Calculated properties

1. LiCdPtSn in F4̄3m, #216: DFT-PBEsol crystal density 10.44 g/cc, mean distance to the closest neighbouring atom 2.818 Å, length of lattice vector a 6.508 Å, average Cd-site bond length (8 nearest neighbors) 2.818 Å
2. H₂CdO₂ in P3m1, #156: PBE+D3(BJ) crystal density 4.575 g/cc, mean distance to the closest neighbouring atom 1.227 Å, length of lattice vector a 3.816 Å, lattice constant c 4.214 Å, minimum Cd–neighbor distance d_min 2.209 Å; vs observed: H2CdO2 (trigonal, P-3m1): density 4790 kg/m³ (288 K)
3. dicobalt silicate in Fd3̄m, #227, -2% [001] uniaxial strain: DFT-PBE crystal density 5.173 g/cc, mean distance to the closest neighbouring atom 1.775 Å, min. Co–1NN distance 2.063 Å, distance from cobalt to the furthest atom in its first coordination sphere 2.112 Å, average strain perpendicular to the loading direction 0.679 %; vs observed: unstrained Co2SiO4 (spinel, Fd-3m): density 5.17 g/cm³
4. ZrCrN2 in P4/mmm: DFT-PBE crystal density 6.525 g/cc, mean distance to the closest neighbouring atom 2.203 Å, length of lattice vector a 3.145 Å, lattice constant c 4.406 Å, average Cr-site bond length (6 nearest neighbors) 2.217 Å